| Compound | Symmetry | System | Method | Remark | Result |
|---|---|---|---|---|---|
| amorphous In-Ga-Zn-O (In:Ga:Zn = 5:1:6) | - | In atom (with a share of the trapped electrons; neighbours O at 2.03, 2.04, 2.21 and 2.26 Å; nearest metal Zn at 3.10 Å; 2.18 Å from the defect) at an O vacancy (charge 0; the missing O was bonded to 4 In; nearest metals In at 1.5 Å, In at 2.1 Å, In at 2.2 Å, In at 2.6 Å and Zn at 3.7 Å) | LAK on r2SCAN geometries | such values missed their lab check, which had only other elements; a learned potential made the glass; the sign means little, as η is near 1 | quadrupole coupling constant C_Q of ¹¹⁵In -313 MHz; EFG tensor asymmetry 1 |
| cubic tungsten mononitride | Pm-3m | interstitial zinc (Zn_i) | r2SCAN | not checked against measurements | heat of solution of Zn from bulk zinc 1.55 eV |
| chlorine-on-oxygen substitutional defect in InGaZnO4 (amorphous, low density, 5.53 g/cm³) | - | at an O site originally bonded to Zn at 2.07 Å, In at 2.09 Å, In at 2.15 Å, Zn at 2.17 Å | r2SCAN | a learned potential made the glass; not checked against measurements; one site in one model | energy change on filling the oxygen vacancy from ½Cl2 (charge 0 before and +1 after, Fermi level at the conduction band edge, negative if favourable) -2.05 eV; energy change on filling the oxygen vacancy from ½Cl2 (charge +2 before and +1 after, Fermi level at the conduction band edge, negative if favourable) -1.77 eV |
| amorphous In-Ga-Zn oxide (In:Ga:Zn = 4:2:3) | - | O atom (bonded to 3 In; 2.66 Å from the defect) at interstitial H (charge +1; as a hydroxyl; nearest metals Zn at 2.4 Å, In at 2.5 Å, Zn at 2.5 Å, In at 2.6 Å and In at 2.6 Å) | HSE06 on r2SCAN geometries | such values missed their lab check; a learned potential made the glass | C_Q(¹⁷O) 6.31 MHz |